Simulation summary

ScGeTe (P4/nmm) by DFT-PBE => energy of formation -0.79 eV/atom
Ac4Ni3O9 (I4mm, No. 107) by DFT-r2SCAN => energy of formation -2.68 eV/atom
LiNbO3-type FeInO3 (R3c, No. 161) by r2SCAN+U => energy of formation -1.79 eV/atom
LiTl2VBr6 (C2/m, No. 12) by r2SCAN+rVV10 => energy of formation -1.20 eV/atom
V2Ni7Rh (Pm) by DFT-PBE => energy of formation -0.17 eV/atom
brownmillerite-type Sr2MnAlO5 by DFT-HSE06 => energy of formation -2.75 eV/atom
HfTiAl (P6_3/mmc, No. 194) by DFT-r2SCAN => energy of formation -0.29 eV/atom
Cs2Co2Se2Cl (I4/mmm) by r2SCAN+rVV10 => energy of formation -1.10 eV/atom
Ba2IBrF2 (Pmma) by HSEsol => energy of formation -3.21 eV/atom
ScZn3P3 (P6_3/mmc, No. 194) by DFT-HSE06 => energy of formation -0.65 eV/atom
HfNCl (P3m1, No. 156) by r2SCAN+rVV10 => energy of formation -1.92 eV/atom
Na2Li3(N3)5 (P-1, No. 2) by DFT-r2SCAN => energy of formation -0.14 eV/atom
Li3Mn2GeP (P4mm) by DFT-PBE => energy of formation -0.36 eV/atom
AlO(OH) (Cm, No. 8) by PBE0 => energy of formation -2.38 eV/atom; vs experimental value: AlO(OH) (boehmite, Cmcm): formation enthalpy = -987.4 kJ/mol (298 K)
RbBaBr3 (Pnma) by DFT-r2SCAN => energy of formation -2.31 eV/atom
Co2TcO4 (Imma) by r2SCAN+U => energy of formation -1.48 eV/atom
Al2Nb7O11 (P-3m1, No. 164) by DFT-r2SCAN => energy of formation -2.55 eV/atom
brownmillerite-type Sr2Co2O5 (Ima2, No. 46) by r2SCAN+U => energy of formation -2.08 eV/atom
ErCo4B4 (P4_2/nmc, No. 137) by DFT-PBE => energy of formation -0.52 eV/atom
SrCaF4 (I4_1/amd, No. 141) by DFT-PBE => energy of formation -3.91 eV/atom
Li2Be(CO3)2 (C2) by PBE0 => energy of formation -1.93 eV/atom
MoOsIr (P2_1/m, No. 11) by DFT-r2SCAN => energy of formation -0.24 eV/atom
NbW3O8 (P1) by DFT-r2SCAN => energy of formation -2.25 eV/atom
hexagonal KLiSO4 by r2SCAN0 => energy of formation -2.09 eV/atom
Na2NiO2 (Immm) by r2SCAN+rVV10 => energy of formation -1.40 eV/atom
Na5NiS4 (P2_1/m, No. 11) by DFT-r2SCAN => energy of formation -1.01 eV/atom
LuAl(BO3)2 (R-3, No. 148) by DFT-PBE => energy of formation -2.87 eV/atom
Ac2NiO4 (Immm, No. 71) by r2SCAN+U+rVV10 => energy of formation -2.88 eV/atom
MnCo (Pm-3m, No. 221) by DFT-r2SCAN => energy of formation 0.00 eV/atom
K2Cu2IrO6 (C2/m, No. 12) by DFT-r2SCAN => energy of formation -1.05 eV/atom
Ba4Zn3Ga5 (P-6m2, No. 187) by DFT-r2SCAN => energy of formation -0.42 eV/atom
TlYSe2 (R-3m, No. 166) by HSEsol => energy of formation -1.56 eV/atom